DFT results

La3O4Br in P4/mmm was studied in HSE06, where its computed VBM–CBM gap equals 3.92 eV.